{"compound": "Ga3InN4", "space_group": "R3m, #160", "method": "GGA-PBEsol", "density [g/cm³]": 6.383, "mean distance to the nearest neighbour [Å]": 1.959, "lattice constant a [Å]": 3.261, "lattice constant c [Å]": 32.20, "mean distance from the Ga site to its 3 nearest neighbours [Å]": 1.967}
{"compound": "NbSc2Mg2", "space_group": "I4/mmm, #139", "method": "r2SCAN meta-GGA", "density [g/cm³]": 3.499, "mean distance to the nearest neighbour [Å]": 3.032, "lattice constant a [Å]": 3.032, "lattice constant c [Å]": 23.90, "mean distance from the Nb site to its 12 nearest neighbours [Å]": 3.067}
{"compound": "Fe6Mn3PdNi2", "space_group": "P4/mmm", "method": "GGA-PBEsol", "remark": "doubtful", "density [g/cm³]": 9.142, "mean distance to the nearest neighbour [Å]": 2.457, "lattice constant a [Å]": 2.492, "lattice constant c [Å]": 21.16, "mean distance from the Mn site to its 12 nearest neighbours [Å]": 2.464}
{"compound": "MnCo2Al", "space_group": "Fm-3m", "system": "-0.8% biaxial strain in the (110) plane", "method": "GGA-PBEsol", "density [g/cm³]": 7.545, "mean distance to the nearest neighbour [Å]": 2.415, "shortest distance from Al to its first shell of neighbours [Å]": 2.416, "longest distance from Al to its first shell of neighbours [Å]": 2.436, "strain normal to the (110) plane [%]": 0.482}
{"compound": "Al2CoPt2MnTi2", "space_group": "C2, #5", "method": "GGA-PBEsol", "remark": "not the ground state", "density [g/cm³]": 10.05, "mean distance to the nearest neighbour [Å]": 2.579, "lattice constant a [Å]": 5.967, "lattice constant b [Å]": 18.20, "lattice constant c [Å]": 5.966, "β of the conventional cell [°]": 90.01}
{"compound": "Mg6TeSe5", "space_group": "C2/m", "method": "GGA-PBEsol", "density [g/cm³]": 4.374, "mean distance to the nearest neighbour [Å]": 2.726, "lattice constant a [Å]": 20.30, "lattice constant b [Å]": 3.911, "lattice constant c [Å]": 6.777, "β of the conventional cell [°]": 109.5}
{"compound": "HgRbCsTe", "space_group": "P4_222, #93", "method": "HSE06 hybrid DFT", "density [g/cm³]": 5.152, "mean distance to the nearest neighbour [Å]": 3.796, "lattice constant a [Å]": 8.887, "lattice constant c [Å]": 8.923}
{"compound": "CoNiMo2", "space_group": "P4/mmm, #123", "method": "r2SCAN meta-GGA", "remark": "doubtful", "density [g/cm³]": 10.03, "mean distance to the nearest neighbour [Å]": 2.626, "lattice constant a [Å]": 3.713, "lattice constant c [Å]": 3.716, "mean distance from the Ni site to its 12 nearest neighbours [Å]": 2.626}
{"compound": "SrPd2In", "space_group": "Pmma", "method": "r2SCAN meta-GGA", "density [g/cm³]": 7.551, "mean distance to the nearest neighbour [Å]": 2.802, "lattice constant a [Å]": 5.658, "lattice constant b [Å]": 4.464, "lattice constant c [Å]": 7.232, "shortest distance from Pd to another atom [Å]": 2.683}
{"compound": "AmBr2 (americium dibromide)", "space_group": "P2_1/c, #14", "method": "GGA-PBEsol", "density [g/cm³]": 7.309, "mean distance to the nearest neighbour [Å]": 2.991, "lattice constant b [Å]": 7.514, "lattice constant c [Å]": 7.168, "β of the conventional cell [°]": 98.49, "mean distance from the Br site to its first shell of neighbours [Å]": 3.024, "experimental value": "AmBr2 (SrBr2 type, P4/n): density = 7 g/cm³"}
{"compound": "Cu3Pt4", "space_group": "I4/mmm, #139", "method": "GGA-PBEsol", "density [g/cm³]": 17.08, "mean distance to the nearest neighbour [Å]": 2.578, "lattice constant a [Å]": 2.734, "lattice constant c [Å]": 25.25, "mean distance from the Pt site to its first shell of neighbours [Å]": 2.737}
{"compound": "GaPd3AuNi", "space_group": "P-6m2, #187", "method": "r2SCAN meta-GGA", "density [g/cm³]": 12.05, "mean distance to the nearest neighbour [Å]": 2.558, "lattice constant a [Å]": 4.408, "lattice constant c [Å]": 5.281, "mean distance from the Ga site to its 11 nearest neighbours [Å]": 2.731}
{"compound": "Li2Ca5", "space_group": "C2/c, #15", "method": "GGA-PBEsol", "density [g/cm³]": 1.438, "mean distance to the nearest neighbour [Å]": 3.390, "lattice constant a [Å]": 16.98, "lattice constant b [Å]": 5.805, "lattice constant c [Å]": 10.26, "β of the conventional cell [°]": 101.9}
{"compound": "Lu3SiN", "space_group": "Cmcm", "method": "GGA-PBEsol", "density [g/cm³]": 10.23, "mean distance to the nearest neighbour [Å]": 2.439, "lattice constant a [Å]": 3.504, "lattice constant b [Å]": 11.72, "lattice constant c [Å]": 8.960, "mean distance from the Lu site to its 2 nearest neighbours [Å]": 2.344}
{"compound": "Hg3PI3", "space_group": "Pm", "method": "r2SCAN meta-GGA", "density [g/cm³]": 6.592, "mean distance to the nearest neighbour [Å]": 2.642, "lattice constant a [Å]": 7.478, "lattice constant b [Å]": 4.542, "lattice constant c [Å]": 7.524, "β of the conventional cell [°]": 92.66}
{"compound": "HfPtSe4", "space_group": "P1", "method": "rev-vdW-DF2", "density [g/cm³]": 8.082, "mean distance to the nearest neighbour [Å]": 2.559, "lattice constant a [Å]": 7.167, "lattice constant b [Å]": 7.199, "lattice constant c [Å]": 11.61}
{"compound": "InNi6", "space_group": "R-3, #148", "method": "r2SCAN meta-GGA", "density [g/cm³]": 9.264, "mean distance to the nearest neighbour [Å]": 2.408, "lattice constant a [Å]": 10.59, "lattice constant c [Å]": 2.587, "mean distance from the Ni site to its 14 nearest neighbours [Å]": 2.671}
{"compound": "SnIn2MgO6", "space_group": "P-3m1, #164", "method": "HSE06+D3", "density [g/cm³]": 6.057, "mean distance to the nearest neighbour [Å]": 2.059, "lattice constant a [Å]": 3.326, "lattice constant c [Å]": 13.41, "mean distance from the In site to its 4 nearest neighbours [Å]": 2.038}
{"compound": "Pb5GeSe3S3", "space_group": "P4/mmm, #123", "method": "GGA-PBEsol", "density [g/cm³]": 7.647, "mean distance to the nearest neighbour [Å]": 2.892, "lattice constant a [Å]": 4.190, "lattice constant c [Å]": 17.83, "mean distance from the Ge site to its 6 nearest neighbours [Å]": 2.893}
{"compound": "CdGeN2 (cadmium germanium nitride)", "space_group": "R-3m, #166", "method": "r2SCAN meta-GGA", "density [g/cm³]": 5.392, "mean distance to the nearest neighbour [Å]": 1.869, "lattice constant a [Å]": 3.660, "lattice constant c [Å]": 16.97, "mean distance from the Cd site to its 6 nearest neighbours [Å]": 2.399}
{"compound": "TiW2O6", "space_group": "P-6m2, #187", "method": "r2SCAN+rVV10", "density [g/cm³]": 8.149, "mean distance to the nearest neighbour [Å]": 2.017, "lattice constant a [Å]": 2.825, "lattice constant c [Å]": 15.08, "mean distance from the O site to its 3 nearest neighbours [Å]": 2.017}
{"compound": "H2FeO2", "space_group": "C2/m, #12", "method": "rev-vdW-DF2", "remark": "not the ground state", "density [g/cm³]": 3.651, "mean distance to the nearest neighbour [Å]": 1.210, "lattice constant a [Å]": 5.681, "lattice constant b [Å]": 3.206, "lattice constant c [Å]": 4.488, "β of the conventional cell [°]": 90.75, "experimental value": "H2FeO2 (hexagonal, P-3m1): density = 3.4 g/cm³ (298 K)"}
{"compound": "ScYCO", "space_group": "P6_3mc, #186", "method": "r2SCAN meta-GGA", "density [g/cm³]": 4.350, "mean distance to the nearest neighbour [Å]": 2.171, "lattice constant a [Å]": 3.545, "lattice constant c [Å]": 11.35, "mean distance from the Sc site to its first shell of neighbours [Å]": 2.062}
{"compound": "CaZrO3 (calcium zirconium oxide)", "space_group": "Amm2, #38", "method": "GGA-PBEsol", "density [g/cm³]": 4.271, "mean distance to the nearest neighbour [Å]": 2.059, "lattice constant a [Å]": 4.056, "lattice constant b [Å]": 5.726, "lattice constant c [Å]": 6.003, "mean distance from the Ca site to its 5 nearest neighbours [Å]": 2.484, "experimental value": "CaZrO3 (perovskite type, Pnma): density = 4.621 g/cm³ (X-ray cell volume)"}